## single Al adatom at an A-type step on Al(111) with Co in every other edge site
DFT (PBEsol) results
remark: the same calculation in r2SCAN+rVV10 missed its lab check on barriers; a lower route may have been missed; the adatom is metastable, as it's lower once it enters or rearranges the surface; it may sink or react before it hops; probably depends on the cell's size; the clean slab's structure differs between functionals; the added element's arrangement is assumed
migration barrier along the step bottom, by hopping: 0.574 eV